Relaxed structures from a DFT study of Si2Cl6 adsorbed on Si-terminated IrSi(011) (axes b < a < c) precovered with 10.2 P per nm²

They can include metastable forms and reference structures, such as a clean host or a free molecule. Learned potentials proposed many of the starting structures, and made any amorphous part.

A slab (Cl6Ir48P16Si50), relaxed in rev-vdW-DF2 with the first 48 atoms held:
120
Lattice="13.176 0 0 -5.5698 11.9409 0 0 0 27.5" pbc="T T F"
Si 6.923 2.416 6
Si -0.296 2.818 6
Si 2.237 5.401 6
Si 8.194 5.803 6
Si -2.449 8.386 6
Si 3.507 8.788 6
Si 6.04 11.371 6
Si -1.179 11.774 6
Ir 0.398 0.6 6.788
Ir 4.62 2.107 6.788
Ir 8.888 3.585 6.788
Ir -0.066 5.092 6.788
Ir 4.201 6.571 6.788
Ir 8.423 8.078 6.788
Ir -0.485 9.556 6.788
Ir 3.737 11.063 6.788
Ir 6.696 0.194 7.05
Ir 10.963 1.672 7.05
Ir 2.009 3.179 7.05
Ir 6.277 4.657 7.05
Ir -2.677 6.164 7.05
Ir 1.59 7.643 7.05
Ir 5.812 9.15 7.05
Ir -3.096 10.628 7.05
Si 2.703 0.961 7.837
Si 8.66 1.364 7.837
Si 11.193 3.947 7.837
Si 3.973 4.349 7.837
Si 6.506 6.932 7.837
Si -0.713 7.334 7.837
Si 1.82 9.917 7.837
Si 7.777 10.319 7.837
Si 12.434 0.724 8.916
Si 5.215 1.126 8.916
Si 7.747 3.709 8.916
Si 0.528 4.111 8.916
Si 3.061 6.694 8.916
Si 9.018 7.096 8.916
Si -1.625 9.68 8.916
Si 4.331 10.082 8.916
Ir 10.131 0.415 9.704
Ir 1.222 1.894 9.704
Ir 5.444 3.401 9.704
Ir 9.712 4.879 9.704
Ir 0.758 6.386 9.704
Ir 5.025 7.864 9.704
Ir -3.929 9.371 9.704
Ir 0.339 10.849 9.704
Ir 3.33 0.017 10.03
Ir 7.539 1.534 10.031
Ir -1.355 3.004 10.033
Ir 2.852 4.517 10.03
Ir 7.133 5.987 10.029
Ir -1.834 7.505 10.031
Ir 2.448 8.973 10.03
Ir 6.655 10.487 10.03
Si 3.496 2.315 10.738
Si 9.553 2.656 10.732
Si -1.19 5.303 10.732
Si 4.865 5.639 10.738
Si 7.298 8.285 10.738
Si 0.18 8.626 10.732
Si 2.613 11.272 10.732
Si -4.508 11.609 10.737
Si 0.151 2.031 11.839
Si 6.023 2.489 11.838
Si 8.635 5.02 11.837
Si 1.341 5.468 11.836
Si 3.954 8.001 11.838
Si -3.351 8.458 11.838
Si -0.737 10.99 11.836
Si 5.143 11.439 11.836
Ir 6.737 0.293 12.735
Ir 11.035 1.748 12.736
Ir 2.052 3.28 12.745
Ir 6.35 4.739 12.742
Ir -2.638 6.262 12.736
Ir 1.662 7.718 12.735
Ir 5.854 9.249 12.744
Ir -3.021 10.708 12.742
Ir 4.052 1.226 12.828
Ir 8.325 2.692 12.816
Ir -0.64 4.203 12.816
Ir 3.645 5.678 12.83
Ir 7.851 7.197 12.829
Ir -1.048 8.661 12.817
Ir 3.164 10.172 12.814
Ir 7.447 11.648 12.828
Si 9.09 0.521 13.661
Si 1.763 0.997 13.666
Si 4.415 3.508 13.682
Si 10.246 3.983 13.666
Si -0.281 6.493 13.663
Si 5.558 6.975 13.679
Si 8.216 9.478 13.68
Si 0.875 9.952 13.66
P 5.454 0.737 14.635
P 11.971 0.766 14.631
P 0.754 3.741 14.631
P 7.306 3.756 14.631
P 2.608 6.744 14.634
P 9.255 6.709 14.634
P -2.066 9.726 14.633
P 4.558 9.701 14.633
P 0.672 1.695 15.633
P 5.506 2.825 15.671
P 9.179 4.665 15.662
P 0.782 5.822 15.66
P 4.476 7.668 15.668
P -3.874 8.79 15.67
P -0.182 10.629 15.654
P 4.573 11.785 15.657
Cl 3.227 0.398 17.796
Cl 2.392 3.652 18.136
Cl 7.205 11.222 18.074
Cl 11.737 2.518 18.177
Si 2.124 1.756 18.88
Si -0.157 1.117 18.972
Cl 2.862 1.74 20.793
Cl 12.5 0.899 20.944

A slab (Cl6Ir48P16Si50), relaxed in rev-vdW-DF2 with the first 48 atoms held:
120
Lattice="13.176 0 0 -5.5698 11.9409 0 0 0 27.5" pbc="T T F"
Si 6.923 2.416 6
Si -0.296 2.818 6
Si 2.237 5.401 6
Si 8.194 5.803 6
Si -2.449 8.386 6
Si 3.507 8.788 6
Si 6.04 11.371 6
Si -1.179 11.774 6
Ir 0.398 0.6 6.788
Ir 4.62 2.107 6.788
Ir 8.888 3.585 6.788
Ir -0.066 5.092 6.788
Ir 4.201 6.571 6.788
Ir 8.423 8.078 6.788
Ir -0.485 9.556 6.788
Ir 3.737 11.063 6.788
Ir 6.696 0.194 7.05
Ir 10.963 1.672 7.05
Ir 2.009 3.179 7.05
Ir 6.277 4.657 7.05
Ir -2.677 6.164 7.05
Ir 1.59 7.643 7.05
Ir 5.812 9.15 7.05
Ir -3.096 10.628 7.05
Si 2.703 0.961 7.837
Si 8.66 1.364 7.837
Si 11.193 3.947 7.837
Si 3.973 4.349 7.837
Si 6.506 6.932 7.837
Si -0.713 7.334 7.837
Si 1.82 9.917 7.837
Si 7.777 10.319 7.837
Si 12.434 0.724 8.916
Si 5.215 1.126 8.916
Si 7.747 3.709 8.916
Si 0.528 4.111 8.916
Si 3.061 6.694 8.916
Si 9.018 7.096 8.916
Si -1.625 9.68 8.916
Si 4.331 10.082 8.916
Ir 10.131 0.415 9.704
Ir 1.222 1.894 9.704
Ir 5.444 3.401 9.704
Ir 9.712 4.879 9.704
Ir 0.758 6.386 9.704
Ir 5.025 7.864 9.704
Ir -3.929 9.371 9.704
Ir 0.339 10.849 9.704
Ir 3.33 0.016 10.03
Ir 7.539 1.534 10.031
Ir -1.354 3.002 10.029
Ir 2.852 4.517 10.03
Ir 7.133 5.987 10.03
Ir -1.834 7.504 10.03
Ir 2.448 8.973 10.033
Ir 6.655 10.488 10.03
Si 3.495 2.315 10.738
Si 9.554 2.655 10.731
Si -1.19 5.302 10.733
Si 4.865 5.638 10.737
Si 7.299 8.285 10.736
Si 0.18 8.626 10.733
Si 2.613 11.273 10.731
Si -4.508 11.609 10.738
Si 0.152 2.031 11.838
Si 6.021 2.486 11.838
Si 8.636 5.018 11.836
Si 1.341 5.469 11.837
Si 3.954 8.001 11.839
Si -3.349 8.458 11.838
Si -0.739 10.988 11.836
Si 5.144 11.439 11.835
Ir 6.734 0.29 12.732
Ir 11.036 1.749 12.731
Ir 2.052 3.279 12.745
Ir 6.351 4.735 12.744
Ir -2.636 6.262 12.735
Ir 1.662 7.719 12.738
Ir 5.856 9.25 12.743
Ir -3.024 10.707 12.743
Ir 4.047 1.223 12.827
Ir 8.325 2.689 12.814
Ir -0.638 4.204 12.817
Ir 3.644 5.677 12.829
Ir 7.855 7.194 12.825
Ir -1.047 8.662 12.819
Ir 3.164 10.173 12.816
Ir 7.447 11.649 12.828
Si 9.092 0.522 13.661
Si 1.755 1.003 13.678
Si 4.413 3.506 13.681
Si 10.248 3.981 13.66
Si -0.282 6.492 13.664
Si 5.567 6.967 13.664
Si 8.216 9.476 13.678
Si 0.873 9.954 13.667
P 5.453 0.737 14.631
P 11.98 0.774 14.632
P 0.756 3.729 14.634
P 7.308 3.749 14.632
P 2.601 6.74 14.633
P 9.253 6.706 14.634
P -2.069 9.725 14.634
P 4.559 9.714 14.629
P 4.481 7.667 15.631
P 0.672 1.694 15.668
P 5.498 2.808 15.67
P 9.19 4.657 15.653
P 0.778 5.817 15.66
P -3.878 8.79 15.669
P -0.192 10.64 15.662
P 4.584 11.8 15.658
Cl 6.732 5.903 17.8
Cl 3.43 5.23 18.039
Cl 2.79 9.186 18.133
Cl 6.157 9.648 18.162
Si 5 6.284 18.845
Si 4.578 8.613 18.979
Cl 5.281 5.583 20.751
Cl 4.471 9.122 20.962

A slab (Cl6Ir48P16Si50), relaxed in rev-vdW-DF2 with the first 48 atoms held:
120
Lattice="13.176 0 0 -5.5698 11.9409 0 0 0 27.5" pbc="T T F"
Si 6.923 2.416 6
Si -0.296 2.818 6
Si 2.237 5.401 6
Si 8.194 5.803 6
Si -2.449 8.386 6
Si 3.507 8.788 6
Si 6.04 11.371 6
Si -1.179 11.774 6
Ir 0.398 0.6 6.788
Ir 4.62 2.107 6.788
Ir 8.888 3.585 6.788
Ir -0.066 5.092 6.788
Ir 4.201 6.571 6.788
Ir 8.423 8.078 6.788
Ir -0.485 9.556 6.788
Ir 3.737 11.063 6.788
Ir 6.696 0.194 7.05
Ir 10.963 1.672 7.05
Ir 2.009 3.179 7.05
Ir 6.277 4.657 7.05
Ir -2.677 6.164 7.05
Ir 1.59 7.643 7.05
Ir 5.812 9.15 7.05
Ir -3.096 10.628 7.05
Si 2.703 0.961 7.837
Si 8.66 1.364 7.837
Si 11.193 3.947 7.837
Si 3.973 4.349 7.837
Si 6.506 6.932 7.837
Si -0.713 7.334 7.837
Si 1.82 9.917 7.837
Si 7.777 10.319 7.837
Si 12.434 0.724 8.916
Si 5.215 1.126 8.916
Si 7.747 3.709 8.916
Si 0.528 4.111 8.916
Si 3.061 6.694 8.916
Si 9.018 7.096 8.916
Si -1.625 9.68 8.916
Si 4.331 10.082 8.916
Ir 10.131 0.415 9.704
Ir 1.222 1.894 9.704
Ir 5.444 3.401 9.704
Ir 9.712 4.879 9.704
Ir 0.758 6.386 9.704
Ir 5.025 7.864 9.704
Ir -3.929 9.371 9.704
Ir 0.339 10.849 9.704
Ir 3.33 0.016 10.03
Ir 7.539 1.534 10.033
Ir -1.354 3.003 10.031
Ir 2.852 4.517 10.03
Ir 7.133 5.987 10.03
Ir -1.835 7.505 10.029
Ir 2.448 8.973 10.03
Ir 6.655 10.488 10.03
Si 3.495 2.315 10.738
Si 9.554 2.656 10.731
Si -1.19 5.303 10.731
Si 4.865 5.639 10.736
Si 7.298 8.286 10.738
Si 0.18 8.626 10.733
Si 2.613 11.272 10.733
Si -4.507 11.609 10.738
Si 0.15 2.029 11.838
Si 6.022 2.487 11.839
Si 8.634 5.02 11.835
Si 1.339 5.469 11.836
Si 3.953 8.003 11.838
Si -3.351 8.46 11.838
Si -0.738 10.99 11.837
Si 5.143 11.438 11.836
Ir 6.735 0.291 12.737
Ir 11.034 1.748 12.732
Ir 2.049 3.279 12.744
Ir 6.35 4.739 12.743
Ir -2.638 6.263 12.731
Ir 1.662 7.721 12.735
Ir 5.854 9.249 12.743
Ir -3.024 10.709 12.745
Ir 4.047 1.225 12.829
Ir 8.324 2.69 12.816
Ir -0.64 4.203 12.815
Ir 3.641 5.681 12.825
Ir 7.851 7.195 12.828
Ir -1.048 8.662 12.817
Ir 3.165 10.176 12.819
Ir 7.446 11.648 12.828
Si 9.093 0.521 13.668
Si 1.754 1.003 13.681
Si 4.403 3.512 13.664
Si 10.248 3.982 13.66
Si -0.282 6.492 13.66
Si 5.557 6.973 13.678
Si 8.216 9.477 13.679
Si 0.875 9.952 13.664
P 5.451 0.727 14.633
P 11.981 0.775 14.631
P 0.751 3.73 14.632
P 7.318 3.76 14.629
P 2.608 6.742 14.634
P 9.256 6.707 14.632
P -2.068 9.725 14.635
P 4.56 9.698 14.634
P 5.497 2.823 15.631
P 0.663 1.692 15.67
P 9.199 4.665 15.657
P 0.779 5.819 15.654
P 4.478 7.664 15.669
P -3.877 8.788 15.668
P -0.185 10.627 15.66
P 4.596 11.786 15.662
Cl 2.966 4.117 17.801
Cl 3.72 0.833 18.037
Cl 7.592 1.903 18.114
Cl 6.605 5.154 18.186
Si 4.03 2.697 18.844
Si 6.325 3.277 18.98
Cl 3.275 2.666 20.75
Cl 6.837 3.37 20.963

A slab (Cl6Ir48P16Si50), relaxed in rev-vdW-DF2 with the first 48 atoms held:
120
Lattice="13.176 0 0 -5.5698 11.9409 0 0 0 27.5" pbc="T T F"
Si 6.923 2.416 6
Si -0.296 2.818 6
Si 2.237 5.401 6
Si 8.194 5.803 6
Si -2.449 8.386 6
Si 3.507 8.788 6
Si 6.04 11.371 6
Si -1.179 11.774 6
Ir 0.398 0.6 6.788
Ir 4.62 2.107 6.788
Ir 8.888 3.585 6.788
Ir -0.066 5.092 6.788
Ir 4.201 6.571 6.788
Ir 8.423 8.078 6.788
Ir -0.485 9.556 6.788
Ir 3.737 11.063 6.788
Ir 6.696 0.194 7.05
Ir 10.963 1.672 7.05
Ir 2.009 3.179 7.05
Ir 6.277 4.657 7.05
Ir -2.677 6.164 7.05
Ir 1.59 7.643 7.05
Ir 5.812 9.15 7.05
Ir -3.096 10.628 7.05
Si 2.703 0.961 7.837
Si 8.66 1.364 7.837
Si 11.193 3.947 7.837
Si 3.973 4.349 7.837
Si 6.506 6.932 7.837
Si -0.713 7.334 7.837
Si 1.82 9.917 7.837
Si 7.777 10.319 7.837
Si 12.434 0.724 8.916
Si 5.215 1.126 8.916
Si 7.747 3.709 8.916
Si 0.528 4.111 8.916
Si 3.061 6.694 8.916
Si 9.018 7.096 8.916
Si -1.625 9.68 8.916
Si 4.331 10.082 8.916
Ir 10.131 0.415 9.704
Ir 1.222 1.894 9.704
Ir 5.444 3.401 9.704
Ir 9.712 4.879 9.704
Ir 0.758 6.386 9.704
Ir 5.025 7.864 9.704
Ir -3.929 9.371 9.704
Ir 0.339 10.849 9.704
Ir 3.332 0.017 10.031
Ir 7.539 1.532 10.029
Ir -1.357 3.001 10.03
Ir 2.853 4.52 10.033
Ir 7.135 5.988 10.031
Ir -1.834 7.503 10.03
Ir 2.446 8.972 10.03
Ir 6.655 10.489 10.03
Si 3.497 2.317 10.731
Si 9.551 2.653 10.738
Si -1.191 5.3 10.736
Si 4.867 5.641 10.732
Si 7.299 8.287 10.732
Si 0.179 8.624 10.738
Si 2.612 11.27 10.738
Si -4.507 11.611 10.731
Si 0.144 2.032 11.835
Si 6.027 2.484 11.837
Si 8.639 5.015 11.838
Si 1.335 5.472 11.839
Si 3.946 8.004 11.836
Si -3.347 8.454 11.836
Si -0.733 10.987 11.838
Si 5.136 11.443 11.838
Ir 6.738 0.294 12.742
Ir 11.035 1.751 12.743
Ir 2.047 3.275 12.735
Ir 6.348 4.734 12.736
Ir -2.637 6.265 12.742
Ir 1.662 7.723 12.745
Ir 5.849 9.246 12.734
Ir -3.025 10.706 12.734
Ir 4.048 1.219 12.815
Ir 8.331 2.694 12.829
Ir -0.641 4.208 12.827
Ir 3.637 5.674 12.816
Ir 7.849 7.188 12.816
Ir -1.044 8.668 12.828
Ir 3.163 10.181 12.83
Ir 7.438 11.645 12.813
Si 9.098 0.522 13.679
Si 1.757 0.994 13.66
Si 4.405 3.505 13.666
Si 10.244 3.989 13.68
Si -0.284 6.495 13.666
Si 5.56 6.967 13.664
Si 8.206 9.477 13.659
Si 0.87 9.96 13.681
P 5.442 0.745 14.631
P 11.992 0.768 14.632
P 0.761 3.708 14.629
P 7.295 3.759 14.634
P 2.628 6.741 14.631
P 9.245 6.717 14.633
P -2.08 9.731 14.634
P 4.566 9.692 14.634
P 0.809 5.801 15.633
P 0.699 1.661 15.655
P 5.475 2.827 15.661
P 9.16 4.682 15.669
P 4.502 7.648 15.661
P -3.911 8.806 15.653
P -0.21 10.661 15.671
P 4.615 11.775 15.668
Cl -1.47 7.552 17.779
Cl -0.973 3.792 18.036
Cl 2.399 4.2 18.198
Cl 1.829 8.153 18.172
Si 0.209 7.113 18.885
Si 0.578 4.773 18.968
Cl -0.146 7.764 20.797
Cl 0.562 4.194 20.936

A slab (Cl6Ir48P16Si50), relaxed in rev-vdW-DF2 with the first 48 atoms held:
120
Lattice="13.176 0 0 -5.5698 11.9409 0 0 0 27.5" pbc="T T F"
Si 6.923 2.416 6
Si -0.296 2.818 6
Si 2.237 5.401 6
Si 8.194 5.803 6
Si -2.449 8.386 6
Si 3.507 8.788 6
Si 6.04 11.371 6
Si -1.179 11.774 6
Ir 0.398 0.6 6.788
Ir 4.62 2.107 6.788
Ir 8.888 3.585 6.788
Ir -0.066 5.092 6.788
Ir 4.201 6.571 6.788
Ir 8.423 8.078 6.788
Ir -0.485 9.556 6.788
Ir 3.737 11.063 6.788
Ir 6.696 0.194 7.05
Ir 10.963 1.672 7.05
Ir 2.009 3.179 7.05
Ir 6.277 4.657 7.05
Ir -2.677 6.164 7.05
Ir 1.59 7.643 7.05
Ir 5.812 9.15 7.05
Ir -3.096 10.628 7.05
Si 2.703 0.961 7.837
Si 8.66 1.364 7.837
Si 11.193 3.947 7.837
Si 3.973 4.349 7.837
Si 6.506 6.932 7.837
Si -0.713 7.334 7.837
Si 1.82 9.917 7.837
Si 7.777 10.319 7.837
Si 12.434 0.724 8.916
Si 5.215 1.126 8.916
Si 7.747 3.709 8.916
Si 0.528 4.111 8.916
Si 3.061 6.694 8.916
Si 9.018 7.096 8.916
Si -1.625 9.68 8.916
Si 4.331 10.082 8.916
Ir 10.131 0.415 9.704
Ir 1.222 1.894 9.704
Ir 5.444 3.401 9.704
Ir 9.712 4.879 9.704
Ir 0.758 6.386 9.704
Ir 5.025 7.864 9.704
Ir -3.929 9.371 9.704
Ir 0.339 10.849 9.704
Ir 3.33 0.016 10.03
Ir 7.539 1.534 10.031
Ir -1.354 3.003 10.029
Ir 2.852 4.517 10.03
Ir 7.133 5.987 10.03
Ir -1.834 7.504 10.03
Ir 2.448 8.974 10.033
Ir 6.656 10.488 10.029
Si 3.495 2.315 10.738
Si 9.554 2.656 10.731
Si -1.19 5.302 10.733
Si 4.865 5.638 10.738
Si 7.299 8.286 10.736
Si 0.179 8.626 10.733
Si 2.613 11.273 10.731
Si -4.508 11.609 10.738
Si 0.152 2.032 11.838
Si 6.021 2.487 11.838
Si 8.636 5.019 11.836
Si 1.341 5.469 11.837
Si 3.954 8.001 11.839
Si -3.349 8.459 11.838
Si -0.739 10.989 11.837
Si 5.145 11.44 11.835
Ir 6.734 0.29 12.732
Ir 11.037 1.75 12.731
Ir 2.052 3.279 12.746
Ir 6.351 4.736 12.744
Ir -2.636 6.263 12.735
Ir 1.662 7.72 12.737
Ir 5.856 9.251 12.743
Ir -3.024 10.708 12.744
Ir 4.047 1.225 12.828
Ir 8.325 2.69 12.815
Ir -0.638 4.205 12.818
Ir 3.645 5.678 12.829
Ir 7.854 7.194 12.825
Ir -1.047 8.663 12.819
Ir 3.164 10.174 12.816
Ir 7.448 11.65 12.829
Si 9.092 0.523 13.661
Si 1.755 1.004 13.679
Si 4.413 3.506 13.682
Si 10.248 3.982 13.661
Si -0.281 6.492 13.664
Si 5.567 6.968 13.664
Si 8.216 9.477 13.678
Si 0.874 9.954 13.668
P 5.453 0.737 14.631
P 11.98 0.775 14.633
P 0.756 3.73 14.635
P 7.308 3.75 14.632
P 2.6 6.741 14.633
P 9.253 6.706 14.634
P -2.069 9.725 14.634
P 4.56 9.714 14.629
P 4.48 7.668 15.631
P 0.672 1.695 15.668
P 5.499 2.809 15.67
P 9.189 4.659 15.654
P 0.778 5.818 15.66
P -3.878 8.79 15.669
P -0.192 10.64 15.662
P 4.584 11.8 15.657
Cl 6.722 5.916 17.806
Cl 3.427 5.216 18.043
Cl 2.764 9.173 18.122
Cl 6.126 9.653 18.19
Si 4.987 6.282 18.851
Si 4.545 8.607 18.987
Cl 5.277 5.583 20.756
Cl 4.414 9.112 20.971
